Simulation summary

With OFR2, we obtain for orthorhombic Ba2Pd3O5 in Cmmm (external pressure of 15 GPa) a density of states within about 0.2 eV of the Fermi level of 0.552 states/eV per atom.
Calculations on Ti2Ni3Rh3 in R-3m with PBEsol yield a density of states within about 0.2 eV of the Fermi level of 0.857 states/eV per atom.
With TM, we obtain for tetragonal Sc2FeAg in P4/mmm a density of states within about 0.2 eV of the Fermi level of 0.494 states/eV per atom and a mean Fermi velocity of 4.710 10⁵ m/s.
With r²SCAN, we obtain for rhombohedral TiTa2GeC4 in R3m a density of states within about 0.2 eV of the Fermi level of 0.158 states/eV per atom.
With PBEsol, we obtain for orthorhombic WMoIr2Co4 in Amm2 (-1% biaxial strain parallel to (001)) a density of states within about 0.2 eV of the Fermi level of 0.789 states/eV per atom, a spin polarisation near the Fermi level of 4.07 %, a largest spin moment on one atom of 0.406 μB, an energy relative to the unstrained cell of 4.640 meV/atom and a mean in-plane stress, positive in tension of -6.107 GPa.
With PBEsol, we obtain for cubic Sc2Ti6N in Fm-3m a density of states within about 0.2 eV of the Fermi level of 1.264 states/eV per atom.
With AM05, we obtain for tetragonal TlAlPAs in I41md a density of states within about 0.2 eV of the Fermi level of 0.401 states/eV per atom.
With HSE06, we obtain for monoclinic Fe4Pt3Ag2 in C2/m a density of states within about 0.2 eV of the Fermi level of 0.213 states/eV per atom, a spin polarisation near the Fermi level of 5.13 % and a largest spin moment on one atom of 3.408 μB.
With rev-vdW-DF2, we obtain for orthorhombic ordered Ta3Te1.5S0.5 in Amm2 (external pressure of 4 GPa) (remark: doubtful) a density of states within about 0.2 eV of the Fermi level of 0.621 states/eV per atom.
Calculations on Sn4C3O in R-3m with r²SCAN yield a density of states within about 0.2 eV of the Fermi level of 0.220 states/eV per atom.
Calculations on rhombohedral Mg3Pt2Cd2 in R-3m (with the lattice vectors of Mg3Pt2In2) with LDA yield a density of states within about 0.2 eV of the Fermi level of 0.364 states/eV per atom.
Calculations on tetragonal MgLa2CoAu in P4/mmm with AM05 yield a density of states within about 0.2 eV of the Fermi level of 0.610 states/eV per atom.
With EV93, we obtain for triclinic BaAg2VTeS2Se in P1 a density of states within about 0.2 eV of the Fermi level of 0.435 states/eV per atom, a spin polarisation near the Fermi level of 100 % and a largest spin moment on one atom of 1.098 μB.
Calculations on tetragonal TaPdHg2 in P4/mmm with LDA yield a density of states within about 0.2 eV of the Fermi level of 1.057 states/eV per atom and a mean Fermi velocity of 3.148 10⁵ m/s.
With MS-B86bl, we obtain for tetragonal Y3ZrRh4 in P4/mmm (-2% biaxial strain parallel to (001)) (remark: doubtful: the k-mesh, or the interpolation on it, may be too coarse) a density of states within about 0.2 eV of the Fermi level of 0.462 states/eV per atom.
Calculations on orthorhombic NbHfB2 in Amm2 (with the lattice vectors of NbMoB2) with OFR2 yield a density of states within about 0.2 eV of the Fermi level of 0.334 states/eV per atom and a mean Fermi velocity of 5.300 10⁵ m/s.